We ran Tersoff (force field) on 51R-silicon carbide (biaxial ε_∥ = +0.8%, (0001) plane) and found that its ΔE vs. the undeformed cell is 2.419 meV atom⁻¹ and its average of the two in-plane principal stresses (tension taken as positive) is 4.607 GPa.

We ran PET-OMat-S+D3(BJ) (machine-learned potential) on S5 Se1 Sn3 (P3m1) (biaxial ε_∥ = -0.75%, (0001) plane) and found that its ΔE vs. the undeformed cell is 1.117 meV atom⁻¹ and its average of the two in-plane principal stresses (tension taken as positive) is -1.044 GPa.

We ran GFN1-xTB (tight binding) on Si4 Sn1 (R3̄m) (biaxial ε_∥ = -1.2%, (101̄0) plane) and found that its ΔE vs. the undeformed cell is 3.143 meV atom⁻¹ and its average of the two in-plane principal stresses (tension taken as positive) is -1.758 GPa.

When Pt2NiAg2Cu7 (Pmmm) (-1.2% biaxial strain in the (001) plane) is calculated with PBEsol, the ΔE vs. the undeformed cell is 2.069 meV atom⁻¹ and the average of the two in-plane principal stresses (tension taken as positive) is -2.093 GPa.

We ran PBE+D3(BJ) on 1T-tin disulfide (uniaxial [11̄00] strain of +0.5%) and found that its ΔE vs. the undeformed cell is 0.183 meV atom⁻¹ and its applied uniaxial stress (σ > 0 for tension) is 0.566 GPa.

When GeSiN2 (R3m) (-1% biaxial strain in the (0001) plane) is calculated with MACE-MPA-0+D3(BJ) (machine-learned potential), the ΔE vs. the undeformed cell is 2.538 meV atom⁻¹ and the average of the two in-plane principal stresses (tension taken as positive) is -3.144 GPa.

We ran PET-MAD-S 1.6+D3(BJ) (machine-learned potential) on a freestanding sheet of As1 Ge1 Se1 (under an in-plane biaxial strain of +1%) and found that its ΔE vs. the undeformed cell is 1.443 meV atom⁻¹ and its mean in-plane stress (σ_xx + σ_yy)/2 (negative in compression) is 0.532 N/m.

We ran MACE-MPA-0 (machine-learned potential) on Co6 Mo1 Ti1 (P6̄m2) ((0001) biaxial strain, ε_∥ = +2.4%, ε_⊥ = 0) and found that its ΔE vs. the undeformed cell is 19.21 meV atom⁻¹ and its average of the two in-plane principal stresses (tension taken as positive) is 10.52 GPa.

When Ge3 N8 Si3 (R3) (uniaxial [0001] strain of -1.2%) is calculated with MACE-MPA-0 (machine-learned potential), the ΔE vs. the undeformed cell is 1.853 meV atom⁻¹ and the applied uniaxial stress (σ > 0 for tension) is -4.682 GPa.

When LaMn2Si2 (I4/mmm) (-3% biaxial strain in the (001) plane) is calculated with PET-OMat-S (machine-learned potential), the ΔE vs. the undeformed cell is 16.30 meV atom⁻¹ and the average of the two in-plane principal stresses (tension taken as positive) is -5.221 GPa.

When Ga5AlP6 (P3m1) (+1% biaxial strain in the (0001) plane) is calculated with PET-OMat-S (machine-learned potential), the ΔE vs. the undeformed cell is 2.538 meV atom⁻¹ and the average of the two in-plane principal stresses (tension taken as positive) is 1.873 GPa.

We ran PBEsol on Mn2SSe (R-3m) (+4.5% biaxial strain in the (0001) plane) (remark: doubtful) and found that its ΔE vs. the undeformed cell is 25.82 meV atom⁻¹.

When iron trigallide (P4₂/mnm) (biaxial ε_∥ = -1%, (001) plane) is calculated with PET-OMAD-S+D3(BJ) (machine-learned potential), the ΔE vs. the undeformed cell is 1.698 meV atom⁻¹ and the average of the two in-plane principal stresses (tension taken as positive) is -1.846 GPa.

When Li2SrNb2O7 (I4/mmm) (+3% biaxial strain in the (001) plane, other dimensions held) is calculated with MACE-MPA-0 (machine-learned potential), the ΔE vs. the undeformed cell is 23.88 meV atom⁻¹ and the average of the two in-plane principal stresses (tension taken as positive) is 9.441 GPa.

We ran MACE-MPA-0 (machine-learned potential) on SnSiO4 (P2) (+1.6% biaxial strain in the (100) plane) and found that its ΔE vs. the undeformed cell is 1.458 meV atom⁻¹ and its average of the two in-plane principal stresses (tension taken as positive) is 0.994 GPa.

We ran PET-MAD-S 1.6 (machine-learned potential) on LaAgTa2O7 (I-4m2) (+1% uniaxial strain along [110]) and found that its ΔE vs. the undeformed cell is 0.689 meV atom⁻¹ and its applied uniaxial stress (σ > 0 for tension) is 1.529 GPa.

We ran PBE on rhodium silicide (P2₁/c) (biaxial ε_∥ = -2.25%, (001) plane) (remark: doubtful) and found that its ΔE vs. the undeformed cell is 16.06 meV atom⁻¹.

When Bi1 Li2 O6 V1 (R3) (biaxial ε_∥ = -1%, (0001) plane) is calculated with PET-OMAD-S (machine-learned potential), the ΔE vs. the undeformed cell is 1.782 meV atom⁻¹ and the average of the two in-plane principal stresses (tension taken as positive) is -2.590 GPa.

We ran MACE-MPA-0 (machine-learned potential) on Ag1 Mo5 (P2/m) (uniaxial [001] strain of -1%) and found that its ΔE vs. the undeformed cell is 0.987 meV atom⁻¹ and its applied uniaxial stress (σ > 0 for tension) is -1.961 GPa.

When Ga3 In1 S2 Se2 (P3m1) (uniaxial [11̄00] strain of +3%) is calculated with PBE+D3(BJ), the ΔE vs. the undeformed cell is 5.326 meV atom⁻¹ and the applied uniaxial stress (σ > 0 for tension) is 2.329 GPa.

We ran PET-OMat-S (machine-learned potential) on hcp Au (P63/mmc) (-1.6% biaxial strain in the (11-20) plane) and found that its ΔE vs. the undeformed cell is 1.576 meV atom⁻¹ and its average of the two in-plane principal stresses (tension taken as positive) is -0.904 GPa.

When Ag1 S1 Te1 Y1 (Pmm2) (biaxial ε_∥ = +1%, (001) plane) is calculated with LDA, the ΔE vs. the undeformed cell is 1.516 meV atom⁻¹ and the average of the two in-plane principal stresses (tension taken as positive) is 1.014 GPa.

We ran SevenNet-l3i5 (machine-learned potential) on Ga5PAs4 (R3m) (-1% biaxial strain in the (0001) plane) and found that its ΔE vs. the undeformed cell is 1.913 meV atom⁻¹ and its average of the two in-plane principal stresses (tension taken as positive) is -1.341 GPa.

When hexagonal GST-147 (uniaxial [0001] strain of +1%) is calculated with LDA, the ΔE vs. the undeformed cell is 0.377 meV atom⁻¹ and the applied uniaxial stress (σ > 0 for tension) is 0.407 GPa.